DFT results

Crystal	Symmetry	System	Theory	Remark	Result
HgCdS₂	P3m1	(0001) biaxial strain, ε = -0.75%	Stillinger-Weber (force field)	-	E_strained − E_unstrained 1.122 meV/atom; mean in-plane stress σ_∥ (positive = tensile) -0.967 GPa
C15 Ir₂La	-	+2.4% axial strain in the [110] direction	SevenNet-l3i5 (machine-learned potential)	-	E_strained − E_unstrained 4.606 meV/atom; axial stress under uniaxial loading (tensile positive) 3.119 GPa
Zn₅SSe₃Te	Imm2	(001) biaxial strain, ε = +1.6%	RPBE	-	E_strained − E_unstrained 2.496 meV/atom; mean in-plane stress σ_∥ (positive = tensile) 0.934 GPa
cubic strontium difluoride	Fm3̄m	(110) in-plane biaxial strain of +2%, no out-of-plane cell relaxation	LDA	-	E_strained − E_unstrained 6.134 meV/atom; mean in-plane stress σ_∥ (positive = tensile) 3.552 GPa
SiGe	P3m1	-0.75% biaxial strain in the (0001) plane	PET-OMAD-S (machine-learned potential)	-	E_strained − E_unstrained 1.311 meV/atom; mean in-plane stress σ_∥ (positive = tensile) -1.330 GPa
PbAu₂P₂	Cmcm	(001) in-plane biaxial strain of +1.5%, no out-of-plane cell relaxation	PBEsol	doubtful	E_strained − E_unstrained 5.879 meV/atom
VHfS₄	P3̄m1	(0001) biaxial strain, ε = +2%	PBE+D3(BJ)	doubtful	E_strained − E_unstrained 7.516 meV/atom
alpha-chromium sesquioxide	-	(0001) in-plane biaxial strain of +1%, no out-of-plane cell relaxation	rigid-ion Morse (force field)	-	E_strained − E_unstrained 3.372 meV/atom; mean in-plane stress σ_∥ (positive = tensile) 5.386 GPa